DFT results

According to r²SCAN and r²SCAN+rVV10, AgAlTeSe (Cc) (remark: signs depend on the cell's orientation) has a Pockels coefficient (r42) of -2.98 pm/V, a Pockels coefficient (r51) of 2.89 pm/V, a Pockels coefficient (r23) of -2.64 pm/V, a Pockels coefficient (r13) of 2.55 pm/V, a Pockels coefficient (r53) of 1.12 pm/V and a Pockels coefficient (r11) of 0.97 pm/V.
According to r²SCAN + SOC, electrons in CaF2 (Fm-3m) has a Seebeck coefficient at 300 K (doping 1e+18 per cm³) of -420 μV/K, a Seebeck coefficient at 300 K (doping 1e+19 per cm³) of -228 μV/K and a Seebeck coefficient at 300 K (doping 1e+20 per cm³) of -76 μV/K.
At the r²SCAN+rVV10 and r²SCAN level, CsHoSiS4 (P212121) shows a strongest Raman line of 408 cm-1, a strongest Raman line percent of area of 39, a strongest Raman line efficiency of 340 ×10⁻⁹ per cm per sr, a total Raman efficiency of 870 ×10⁻⁹ per cm per sr and a mean electronic permittivity of 4.33.
According to r²SCAN+U, orthorhombic TbVO3 has a rms displacement along one axis at 298 K (Tb) of 0.064 Å, a rms displacement along one axis at 298 K (V) of 0.056 Å and a rms displacement along one axis at 298 K (O) of 0.072 Å.